At the hybrid DFT (HSE06) level, monoclinic Ba2SiSe4 (space group P2_1/m) shows a computed band gap Eg of 3.28 eV.
According to r²SCAN+rVV10, orthorhombic Li3AlTe3 (space group C222_1) has a crystal density of 3.83 g cm⁻³, a decomposition energy ΔEd (compound minus competing phases) of 52 meV per atom and an E_coh of 3.23 eV per atom.
At the HSE06, with the vacuum from r²SCAN+rVV10 level, orthorhombic TlOCl (001) (space group Pmmn) shows an ionization energy (HSE06) of 8.33 eV and a hybrid-functional (HSE06) electron affinity at the most stable facet of 6.37 eV.
At the DFT (r2SCAN) level, NaBaSb (space group P4/nmm) shows a crystal density of 4.39 g cm⁻³, a decomposition energy ΔEd (compound minus competing phases) of 21 meV per atom and an E_coh of 2.94 eV per atom.
At the DD-r²SCANH with spin-orbit coupling level, witherite (BaCO3) shows a bandgap difference (lowest direct − fundamental, DD-r2SCANH) of 0.00 eV.
According to optB86b-vdW, triclinic Tl5GaS4 (space group P-1) has a V/N of 27.6 Å³ per atom.
At the DFT (r2SCAN) level, tetragonal CaScGe (space group I4/mmm) shows a crystal density of 3.54 g cm⁻³, a decomposition energy ΔEd (compound minus competing phases) of 48 meV per atom, an E_coh of 4.06 eV per atom and a N(EF) of 0.39 per eV per atom.
According to DFT (r2SCAN), tetragonal NaTlCdF6 (space group I4mm) has a crystal density of 6.35 g cm⁻³, a decomposition energy ΔEd (compound minus competing phases) of 47 meV per atom and an E_coh of 3.40 eV per atom.
At the DFT (r2SCAN) level, rhombohedral LiMg2TcH6 (space group R-3) shows a crystal density of 3.26 g cm⁻³, a decomposition energy ΔEd (compound minus competing phases) of 6 meV per atom and an E_coh of 2.88 eV per atom.
According to DFT (r2SCAN), interstitial H in HoNiCuSi2 (space group P4/nmm) (remark: 4f moments left out) has an E_bind (single H interstitial) of -0.36 eV, a volume change on inserting one H atom of 2.0 Å3 and a M_tot(host cell + one H atom) − M_tot(host cell) of 0.00 Bohr magnetons.
According to r²SCAN+rVV10, the (0001) surface of Pt2Pb3 (space group P-3m1) has a surface energy σ of 0.49 J/m^2.
According to HSE (33% exact exchange) with PBEsol spin-orbit shift, sodium-doped CuI with a dopant concentration of 10^17 cm⁻³, grown at 350 °C and anion share 0.7 has an acceptor level EA of 0.150 eV.
At the vdW-DF3-opt2 level, triclinic As4XeKrO6 (space group P1) shows a V/N of 22.9 Å³ per atom.
At the DFT (r2SCAN) level, ScZrNi2Sn2 (space group P-4m2) shows a V/N of 19.2 Å³ per atom.
At the DFT-PBE level, the (001) surface of Hg7In2Te10 (space group P-4m2) shows a surface energy σ of 0.01 J/m^2.
According to DFT-PBE, tetragonal CsCaNi4As4 (space group P4/mmm) has a crystal density of 5.81 g cm⁻³, a decomposition energy ΔEd (compound minus competing phases) of 11 meV per atom, an E_coh of 3.87 eV per atom and a N(EF) of 0.66 per eV per atom.
At the DFT code (PBE, 216 sites) level, VV⁰ (side Ge) in cubic SiC at strain ε = (+0.8, −0.6, 0)% shows a D of 963.3 MHz, a C-13 Fermi contact constant AFC at C1 of 66.9 MHz and an anisotropic HFCC b of ¹³C at C1 of 21.6 MHz.
At the DFT-PBE level, Mg3Cu5As4 (space group Pm) shows a crystal density of 5.74 g cm⁻³, a decomposition energy ΔEd (compound minus competing phases) of 22 meV per atom, an E_coh of 3.08 eV per atom and a N(EF) of 0.21 per eV per atom.
According to our DFT code (r²SCAN), GaAs, doped with 10^18.45 cm⁻³ Hg, grown at 600 °C with anion share 0.45 and 10^−1 bar of hydrogen, annealed at 550 °C (remark: an upper limit) has a base-10 logarithm of the compensating charge per cubic centimeter of 12.
According to r²SCAN+rVV10, the (11-20) surface of YHTe (space group P-6m2) has an ionization potential (IP) of 5.13 eV.
According to DFT (r2SCAN), S on the Cl site in K2NiF4-type Cs2CdCl4 has a RT luminescence bandwidth of 0.50 eV and a defect electron-phonon coupling strength (Huang-Rhys S) of 44.3.
According to VASP (PBEsol), 650 °C-grown MgTe + 48% ZnTe alloy (anion share 1, Na dopant at 10^16 atoms/cm³) has a log10 of the hole concentration in cm⁻³ of 17.05, a base-10 logarithm of the compensating charge per cubic centimeter of 12.83 and a supersaturation (μ − μ_sat) of -0.665 eV.
At the hybrid DFT (HSE06) level, tetragonal WSiO5 (space group P4/n) shows a computed minimum vertical gap between the valence and conduction bands of 4.97 eV.
According to r²SCAN+rVV10, BaAgP7 (space group P21/m) has a crystal density of 3.42 g cm⁻³, a decomposition energy ΔEd (compound minus competing phases) of 68 meV per atom and an E_coh of 3.70 eV per atom.